At the r2SCAN+rVV10 level, TcICl₃ (Cc, #9) shows a nearest neighbours (Tc–Cl) of 2.26 Å and a nearest neighbours (Tc–I) of 2.58 Å. According to r²SCAN, Bi3O4F (P2/c) has an elastic constant (C11) of 58.7 GPa, an elastic constant (C12) of 27.4 GPa, an elastic constant (C13) of 27.6 GPa, an elastic constant (C22) of 46.2 GPa, an elastic constant (C23) of 5.6 GPa and an elastic constant (C33) of 90.5 GPa. At the r²SCAN level, Ca2InAl (P4/mmm) shows an interband ε2 (3 eV) of 8.2 and an interband ε2 (5 eV) of 5.0. At the r²SCAN level, Ba₈RhPtAu₂ (P2/m, #10) shows a mean Bader basin volume (Ba) of 42.8 Å³, a mean Bader basin volume (Rh) of 47.7 Å³, a mean Bader basin volume (Pt) of 49.1 Å³ and a mean Bader basin volume (Au) of 53.8 Å³. According to r2SCAN+U, TlV(SO₄)₂ (P3̄, #147) has a field gradient Vzz (S) of -2.81 ×10²¹ V/m², a field gradient's asymmetry (S) of 0.00, a quadrupole coupling size (S) of 4.72 MHz and a highest NQR line (S) of 2.36 MHz. According to r²SCAN, Pd4Ag3Bi2 (P-3m1) has an interband ε2 (3 eV) of 12 and an interband ε2 (5 eV) of 6.2. According to r2SCAN+rVV10, K₂MgSiSe₄ (I4̄2m, #121) has a theoretical band gap of 3.17 eV. According to r²SCAN, Ca₂LaY (P4mm, #99) has an interband ε2 (3 eV) of 4.3 and an interband ε2 (5 eV) of 2.3.